## MgZn2S3, (010) surface slab, around 12 Å thick, {110} surface in the parent cubic setting, substitutional Te on the outermost S sites
r2SCAN results
calculated E_g^dir: 1.698 eV

## La2BiO2 [I4/mmm], (100) face, 6.1 Å thin film
RPBE+D3 results
remark: doubtful: it includes the strain energy of another functional's geometry
surface energy per unit area: 0.89 J/m^2

## wurtzite BeO, (10-10) face, 4.7 Å thin film
HSE06@PBE results
ionization potential: 8.25 eV

## GeSb2Te4 [R-3m], Bi substituting for Sb, 1 in 8
PBEsol results
lattice parameter a: 4.251 angstrom
length of lattice vector c: 39.03 angstrom
mean dopant–neighbour distance over the 6 closest atoms: 3.137 angstrom
relative change in volume per atom: 0.788 %

## MoSSe [Pnma], ultrathin sheet, 4-layer
r2SCAN+D3(BJ) results
cleaving energy: 0.45 J/m^2

## MgScGaO4 [R3m]
r2SCAN results
ΔE_f: -2.99 eV atom⁻¹

## TiSi [Cmmm], (100) face, 9.1 Å thin film
MACE-MPA-0 (machine-learned potential) results
surface energy per unit area: 1.80 J/m^2

## D019 Ti3Sn [P63/mmc]
SevenNet-l3i5 (machine-learned potential) results
atomic volume: 18.0 Å3/atom

## NiFe [R-3m]
PBEsol results
remark: doubtful
mean density of states in a window of roughly ±0.2 eV centred on E_F: 0.852 states/eV per atom

## WGeSi [C2/m], neutral missing tungsten atom, relative to the pure elements, supercell of 36 atoms
r2SCAN results
defect formation enthalpy ΔH_f: 2.34 eV

## anatase-type SnO2, (001) face, 20.8 Å thin film
PBE results
surface energy per unit area: 1.39 J/m^2

## ordered AlP0.2As0.8 [P1], neutral missing aluminum atom (site 3 of 5), 30-atom supercell
PBE results
remark: doubtful: the moment doesn't fit the electron count, so bands are partly filled on this k-mesh
total spin magnetic moment of the cell: 1.128 μ_B
largest atomic spin magnetic moment: 0.155 μ_B

## ZrAlC2 [P4/mmm], (110) face, 9.1 Å thin film
PBEsol results
surface energy per unit area: 1.26 J/m^2

## ordered Hf0.75Zr0.25O2 [Amm2], neutral interstitial zirconium, 24-atom supercell
PBE results
maximum host-atom displacement: 0.201 angstrom

## GeCr2SiSe6 [R3]
LDA results
magnetic moment per atom: 0.60 μ_B/atom

## La3In, (111) surface slab, ~9 Å thick, outermost In replaced by Sn
optB88-vdW results
E_vac − E_F: 3.28 eV